[r2SCAN-D4//PBE0-D3(BJ)] the gas-phase reaction TaFCl4 → TaFCl3 + Cl: reaction enthalpy for bond cleavage at 298 K = 384.6 kJ mol⁻¹
[transition-state theory on HSE06-D3(BJ)//r2SCAN+rVV10] OH-terminated amorphous HfO2 (6.7 OH nm⁻²), reaction OH* + EtSH → SEt* + H2O (EtSH = ethanethiol), surface cell area 1.19 nm², p = 10 Pa (remark: r2SCAN+rVV10 missed its lab check on sticking probabilities; an approximate top, which may be no true saddle; one patch of a glass that a learned potential made): Arrhenius parameter Ea for the rate constant from the adsorbed state at 250 °C = 0.34 eV, log10 of the surface reaction rate constant relative to the adsorbed state, k in s⁻¹, T = 250 °C = 8.9, base-10 logarithm of the reverse rate coefficient in s⁻¹ at 250 °C = 10.6, log10 of the probability of reaction per gas-surface collision at 250 °C = -0.4
[RPBE//r2SCAN+rVV10] bare Mo(110), reaction InCp → C5H4In* + H* (by C-H scission; InCp = (cyclopentadienyl)indium), 1.12 nm² cell (remark: r2SCAN+rVV10 missed its lab check on barriers; a higher saddle may lie on the way): transition-state level, with the zero of energy at the separated reactants = -0.47 eV
[r²SCAN] hexagonal vanadium nitride (#187), vacancy-mediated Co diffusion, on the V sublattice, in a pair with one V vacancy (remark: not checked against measurements): solute–vacancy binding enthalpy at 0 K (positive when the pair is bound) = 0.25 eV
[HSE06-D3(BJ)//r2SCAN+rVV10] OH-terminated amorphous SiO2 (4.1 OH nm⁻²), reaction O-H* + Ru(PhEt)(Et-chd) → O-Ru(PhEt)(Et-chd·H)* (Ru(PhEt)(Et-chd) = (1-ethyl-1,4-cyclohexadiene)(ethylbenzene)ruthenium) at a full inhibitor layer of acetic acid (bound by AcOH + OH* → C2H3O2* + H2O; 3.4 per nm²), less one molecule per cell,, supercell area of 1.45 nm² (remark: not checked against measurements; a spectator ligand has slipped on or left its metal; an unconfirmed saddle; crowded by its periodic images; one patch of a glass that a learned potential made; the slab has a lower form): activation barrier from the adsorbed state = 1.86 eV
[r2SCAN-D4//PBE0-D3(BJ)] gas-phase reaction LiCp → Li + Cp (remark: not checked against measurements): reaction enthalpy for bond cleavage at 298 K = 342.9 kJ mol⁻¹
[rev-vdW-DF2//r2SCAN+rVV10] initially bare monoclinic ZrO2 (-111) surface at a HF coverage of 6.8 nm⁻², removal of one surface atom as H2O(g), cell area 1.33 nm² (remark: not checked against measurements; a rebuilt layer, which a real surface needn't reach; an upper bound): minimum removal energy over the sites sampled, any ligands coming from the surface = 1.32 eV
[r²SCAN] amorphous multicomponent oxide with In, Ga and Zn cations in a mole ratio of 2:2:1, In atom (bonded to 6 O; 3.65 Å from the defect) at interstitial H (charge -1; as a hydroxyl; nearest metals In at 2.6 Å, In at 2.6 Å, In at 2.7 Å, Ga at 2.8 Å and In at 2.8 Å) (remark: such values missed their lab check, which had only other elements; a learned potential made the glass; it may ionize in a larger cell; metals trap two of the electrons, and in HSE06 such forms are almost never as stable as charge +1): ¹¹⁵In nuclear quadrupole coupling constant (C_Q) = 207 MHz, quadrupolar asymmetry parameter ηQ = 0.77